DFT results

At the vdW-DF2 level, the (11-20) surface of Hf3ZrC2Sn2 in P3m1 (8.3 Å film) (remark: doubtful: it includes the strain energy of another functional's geometry) shows a specific surface energy of 1.60 J/m². At the r2SCAN+rVV10 level, Rh substituting for W in δ-WN in P-6m2 (1 in 18) shows an average DOS within approximately ±0.4 eV of the Fermi level of 0.427 states/eV per atom. According to DFT-r2SCAN, a phosphorus-on-sulfur substitution (site 2 of 3) in H1 K3 O1 S4 W1 in Pmn2_1, No. 31 (1 in 16) has a net spin magnetization integrated over the cell of 1 μ_B. At the HSE06+D3 level, Hf2 Pt1 S1 Se4 Te1 in Cm, No. 8 shows a calculated VBM–CBM gap of 0.86 eV. At the DFT-r2SCAN level, C2 Ge4 Si5 Sn1 in P1, No. 1 shows a lattice constant a of 3.640 Å, a lattice constant b of 6.025 Å and a c-axis lattice parameter of 10.08 Å. According to r2SCAN+D3(BJ)+SOC, the neutral zirconium vacancy (site 4 of 4) in Hf1 Se7 Te3 Zr4 in P3m1, No. 156 (45-atom cell, from the pure elements) (remark: doubtful: it includes the strain energy of another functional's geometry) has a defect formation energy of 8.15 eV. At the DFT-r2SCAN level, Co2Ag2Cu in R3m shows a lattice constant a of 2.672 Å and a c-axis lattice parameter of 33.54 Å. At the HSE12 level, a (11-20)-oriented surface of C1 Ca1 F1 O3 Rb1 in P-6m2, No. 187 (5.1 Å film) shows a conduction band minimum below the vacuum level of 1.18 eV. According to DFT-r2SCAN, Ti2FeCoSb2 in I-42d has a lattice constant a of 5.916 Å and a c-axis lattice parameter of 11.82 Å. At the DFT-HSE06 level, PdAuSb4 in P4/mmm shows an average DOS within approximately ±0.4 eV of the Fermi level of 0.326 states/eV per atom. According to HSE03, an antimony-on-ruthenium substitution in titanium ruthenium aluminum nitride (Ti4RuAlN2) in P-6m2, No. 187 (1 in 4) has an average DOS within approximately ±0.4 eV of the Fermi level of 0.400 states/eV per atom. According to DD-PBE0, a neutral titanium-on-sodium antisite defect in sodium titanium fluoride (Na2TiF6) in P-31m, No. 162 (27-atom cell) has a calculated largest energy gap near the Fermi level of 4.434 eV, a calculated energy gap between occupied and unoccupied states of 1.753 eV, a net spin magnetization integrated over the cell of 3 μ_B and a largest local magnetic moment (spin contribution) of 0.686 μ_B. At the DFT-HSE06 level, a sodium-on-titanium substitution in calcium titanium oxide (CaTi2O4) in Cmcm, No. 63 (1 in 12) shows an average DOS within approximately ±0.4 eV of the Fermi level of 0.093 states/eV per atom. At the DFT-HSE06 level, a lithium-on-copper substitution in copper iron cobalt germanide (CuFeCoGe2) in P2/c, No. 13 (1 in 6) shows an average DOS within approximately ±0.4 eV of the Fermi level of 0.281 states/eV per atom. At the DFT-r2SCAN level, RhBi4 in P4/nbm shows an average DOS within approximately ±0.2 eV of the Fermi level of 0.527 states/eV per atom. According to DFT-HSE06, a (11-20)-oriented surface of As1 Sb1 Y2 in P6_3/mmc, No. 194 (10.4 Å film) has a calculated VBM–CBM gap of 0.00 eV. At the DFT-r2SCAN level, Lu2 Mg3 N3 O3 Sc1 in C2/m, No. 12 shows a cell volume per atom of 11.4 Å³ per atom. According to DFT (LDA), a sheet of VSn2Se6 in C2/m (1 layer) has an average DOS within approximately ±0.2 eV of the Fermi level of 0.608 states/eV per atom, a spin polarization P close to the Fermi level of 62.74 % and a largest local magnetic moment (spin contribution) of 1.002 μ_B. According to HSE12s, tantalum cobalt silicide (TaCoSi) in Pnma, No. 62 has an average DOS within approximately ±0.4 eV of the Fermi level of 0.204 states/eV per atom. At the DFT (LDA) level, an aluminum-on-titanium substitution in S2 Se6 Sn3 Ti1 in P3m1, No. 156 (1 in 4) (remark: doubtful: it includes the strain energy of another functional's geometry) shows a ΔE_sub of 1.54 eV. According to DFT-r2SCAN, Sr substituting for La in CaLa2Pd3 in P4/mmm (1 in 8) has an average DOS within approximately ±0.4 eV of the Fermi level of 0.532 states/eV per atom. At the DFT-HSE06 level, a neutral V vacancy in VW2Si6 in C222 (36-atom cell) shows an average DOS within approximately ±0.4 eV of the Fermi level of 0.233 states/eV per atom. At the r2SCAN+D3(BJ)-ATM+SOC level, an isolated sheet of indium sulfide (InS) in R-3m, No. 166 (1 layer) shows a conduction band minimum below the vacuum level of 4.41 eV. According to DFT-PBEsol, the (11-20) surface of Ti4C2GeSn in P-6m2 (4.7 Å film) has a WF of 3.46 eV. According to optB88-vdW, a sheet of NbWS3Se in Pm (1 layer) has a formation enthalpy of -0.97 eV atom⁻¹. At the rVV10 level, Re2 S1 Te3 in P-1, No. 2 shows an orientationally averaged effective hole mass (harmonic average) of 0.542 m_e, a modulus of rigidity (Hill average) of 28.05 GPa, an E_VRH of 70.24 GPa and an isotropic Poisson ratio (VRH) of 0.252. At the PET-MAD-S 1.6 (machine-learned potential) level, a (001)-oriented surface of Au-Cu-In compound Au8CuIn2 in Immm, No. 71 (5.9 Å film) shows a specific surface energy of 0.85 J/m². According to DFT-HSE06, strontium scandium iridium germanide (Sr2ScIr4Ge3) in P-4m2, No. 115 has an average DOS within approximately ±0.4 eV of the Fermi level of 0.351 states/eV per atom. At the WC level, the (100) surface of PtCu3 in I4/mmm (3.7 Å film) (remark: doubtful: it includes the strain energy of another functional's geometry) shows a specific surface energy of 2.23 J/m². At the SevenNet-l3i5 (machine-learned potential) level, the Ru-Cu-Zn compound RuCuZn2 in R-3m, No. 166 shows a lowest Γ-point phonon frequency excluding acoustic modes (imaginary reported as negative) of 64.07 cm^-1. According to DFT-PBEsol, a (11-20)-oriented surface of sodium rhodium selenide (NaRhSe2) in R-3m, No. 166 (9.4 Å film) has a WF of 4.27 eV. At the DFT-HSE06 level, indium gallium aluminum antimonide (In2Ga2Al3Sb7) in P1, No. 1 shows a calculated largest energy gap near the Fermi level of 1.107 eV and a calculated energy gap between occupied and unoccupied states of 1.107 eV.